Computed values

A Zn atom (bonded to 5 O; 2.81 Å from the defect) at an O vacancy holding two H (charge +2; as one H on metal and a hydroxyl; the missing O was bonded to 2 Ga and 1 Zn; nearest metals Ga at 1.7 Å, Zn at 2.1 Å, Ga at 2.9 Å, Ga at 3.1 Å and Zn at 3.3 Å) in amorphous In-Ga-Zn-O (In:Ga:Zn = 1:2:1) was studied in r2SCAN (remark: not checked against measurements; a learned potential made the glass; includes a lasting rearrangement of the glass; without the cell's charged background, about 0.2 eV higher per unit of positive charge; with the core hole its sign may differ), where its Zn 1s binding energy shift in the initial-state approximation, relative to the Zn mean in the pristine film equals -0.18 eV and its Zn 1s binding energy shift in the initial-state approximation, relative to the same atom without the defect equals 0.33 eV.